Calculated properties

Fe₂Pt₃Pd₇ [C2/m], +1.8% shear deformation between [010] and [100]
functional: mTASK
net magnetic moment: 0.84 μB per atom

Pt₃AgCd₂ [P4/mmm]
functional: GAM
reflectance at 589 nm: 59.33 %
refractive index at 589 nm: 2.239
extinction coefficient at 589 nm: 3.396
refractive index at 193 nm: 1.227
extinction coefficient at 193 nm: 1.520

MgZnPbSnTe4 [P2/m]
functional: r²SCAN
formation energy: -0.46 eV per atom

Mg₂In₆N [Fm-3m]
functional: r²SCAN
formation energy: 0.18 eV per atom

MgTiAu₄ [Cmmm]
functional: r2SCAN+SOC
volume: 16.9 Å³ per atom

HgCd₃Zn₄Te₈ [R3m], +2.4% shear deformation between [0001] and [1-100]
functional: AK13
hole mass (harmonic mean over directions): 0.296 m_e

Mg3Y2Co2 [C2/m]
functional: MACE-MPA-0 (machine-learned potential)
bulk modulus: 54 GPa

Ru4AgGa5 [P4/mmm]
functional: PET-MAD-S 1.6 (machine-learned potential)
shear modulus (Hill average): 68.82 GPa
Young's modulus (Hill average): 179.8 GPa
elastic constant C11: 257.9 GPa
elastic constant C12: 116.4 GPa
elastic constant C13: 104.5 GPa
elastic constant C33: 227.7 GPa

CoAs2O6 [P-31m]
functional: r²SCAN
formation energy: -1.37 eV per atom

Fe₃Ir [P6₃/mmc], +3% biaxial strain parallel to (0001)
functional: GGA-PBEsol
calculated band gap: 0.00 eV

TiNb6Au [Amm2]
functional: GGA-PBEsol
density of states within about 0.2 eV of the Fermi level: 0.879 states/eV per atom

Sr3LaRuZnO8 [Amm2], +1.6% biaxial strain in the (100) plane
functional: HSE
largest spin moment on one atom: 2.117 μB

C₃H₅N₉ [P-1], +1% biaxial strain parallel to (001)
functional: r²SCAN
hole mass (harmonic mean over directions): 5.612 m_e

CuCr₂SnO₆ [R3]
functional: r²SCAN
volume: 10.4 Å³ per atom

C4H5NO4Se [P-1]
functional: r2SCAN+D3(BJ)
remark: doubtful: it relaxed to a cell whose proportions differ from the given one's by over 8%
volume: 10.3 Å³ per atom

Rb₂SnH₅F [I4mm]
functional: HSE
calculated band gap: 2.96 eV

Gd₃AlO [P-4m2], at 1.5 gigapascals
functional: vdW-DF-cx+U
density of states within about 0.4 eV of the Fermi level: 0.501 states/eV per atom
largest spin moment on one atom: 6.976 μB

MoVPt₂Se₈ [P2/m]
functional: rVV10
volume: 22.0 Å³ per atom

NaLiZnO₂ [P3m1], ε_[0001] = -1.2%, uniaxial
functional: vdW-DF
remark: doubtful
hole mass (harmonic mean over directions): 1.220 m_e

Pt₈Ni [I4/mmm]
functional: WC
density of states within about 0.2 eV of the Fermi level: 1.598 states/eV per atom
spin polarisation near the Fermi level: -29.65 %
largest spin moment on one atom: 0.841 μB

Tl₂CoSnTe₄ [I-42m]
functional: SOGGA
remark: doubtful: it includes the strain energy of another functional's geometry
formation energy: -0.01 eV per atom

UPt2Sn [P63/mmc], +2.4% biaxial strain in the (0001) plane, other dimensions held
functional: HSE
net magnetic moment: 0.56 μB per atom

Cu₃AgCd₂Si₂Se₈ [C2]
functional: OFR2
calculated band gap: 0.41 eV

SiSb₄Te₇ [P-3m1], -1.2% biaxial strain parallel to (0001)
functional: HSE12s
calculated band gap: 0.43 eV